Calculated properties

1. migration of Zn atoms along the symmetric Σ7 [-111] tilt grain boundary on the (321) plane in fcc Al: RPBE (remark: the same calculation in r2SCAN missed its lab check) Q along [-111] (formation + migration) 0.78 eV, Q along [1-45] (formation + migration) 0.86 eV, activation energy in the easiest direction minus the bulk value -0.39 eV, Qgb − Qv + E_seg (minimum over directions, E_seg < 0 for segregation) -0.57 eV
2. diamond-cubic germanium, substitutional Cu, net spin 2 μB at charge -1 and 1 μB at charge -2: HISS (remark: the spin is unsure) ΔQ (-1/-2) 2.33 amu^½ Å, largest single-atom relaxation between charge states -1 and -2 0.09 Å
3. α-cristobalite SiO2(101) surface with a single-silanol density of 4.9 nm⁻², reaction O-SiH(NMe2)2* → O-SiH(NMeCH2)* + HNMe2 (hydrogen transfer between ligands; following O-H* + SiH(NMe2)3 → O-SiH(NMe2)2* + HNMe2; the grafted Si is bonded to one O of the surface), 1.63 nm² cell: RPBE//r²SCAN+rVV10 (remark: not checked against measurements; other bonds change too) ΔE_rxn (separated products) 1.79 eV, energy change of reaction up to the adsorbed products 1.39 eV, desorption energy of the gaseous product 0.40 eV
4. the gas-phase reaction NbO(OH)3 → NbO(OH)2 + OH: PBE0-D3(BJ) (remark: not checked against measurements) bond strength as the dissociation enthalpy at T = 298 K 489.1 kJ mol⁻¹, entropy change of the reaction at 298 K and 1 bar 171 J/(mol K)